When an As dangling bond (backed by two Ga and one As) with S in place of the As near the interface of Al2O3 on As-terminated GaAs(001) (1.2 Å into the GaAs from interface 2, the lower As-terminated (001) face of GaAs against Al2O3) is calculated with r2SCAN (remark: one site in one model; the same calculation in HSE06 missed its lab check), the (0/-1) charge transition level above the VBM of GaAs is 0.56 eV and the (-1/-2) charge transition level above the VBM of GaAs is 0.72 eV.